Computed values

rVV10 predicts that Ta2CoAl3 (R-3m) has a density of electronic states g(E) within roughly 0.2 eV on either side of the Fermi level of 0.824 states/eV per atom. HSE06 hybrid DFT gives VS2 (R-3m) a net magnetic moment μ of 0.33 Bohr magnetons per atom. DFT (PBEsol) predicts that T′-La2PdO4 has a density of electronic states g(E) within roughly 0.2 eV on either side of the Fermi level of 0.491 states/eV per atom. DFT (PBEsol) gives ordered SnS0.8Te0.2 (R-3m) (keeping the Pb5S4Te lattice) (remark: without LO-TO splitting) a highest Γ-point phonon frequency of 202 cm-1. WC predicts that BaSrZn2O2S2 (P3m1) has a computed minimum direct energy gap of 2.277 eV. MS-PBEl gives ZrNbSi2 (P21/m) a density of electronic states g(E) within roughly 0.2 eV on either side of the Fermi level of 0.455 states/eV per atom. HSEsol predicts that Ca2IrCdC (P4/mmm) has a computed energy gap of 0.00 eV. r2SCAN meta-GGA gives gadolinium fluorosulfide (P4/nmm) a lowest q = 0 optical phonon frequency ν_opt (minus sign if imaginary) of 86.70 cm-1. r2SCAN meta-GGA gives ScIn2AlN4 (Amm2) a lattice parameter a of 3.399 Å, a lattice parameter b of 6.882 Å, a unit-cell edge length c of 9.522 Å, a ρ of 5.332 g/cm^3, an average nearest-neighbor distance of 2.008 Å and a shortest bond length from Al to its first coordination sphere of 1.908 Å. r2SCAN meta-GGA predicts that K2CaI3Br (Cm) has a static dielectric constant κ of 8.1. PBEsol+D3 gives MgCdZnO3 (P3m1) a C33 of 214.7 GPa, a C44 of 14.43 GPa, a Poisson's ratio from the Hill-averaged bulk and shear moduli of 0.410, a longitudinal wave speed cL in a polycrystal of 5.314 km s⁻¹, a S-wave velocity of the polycrystalline material of 2.074 km s⁻¹ and a Debye temperature from elastic wave velocities of 296.3 K. B3PW91 gives Zr2SiGeO8 (I-4m2) a computed energy gap of 6.74 eV.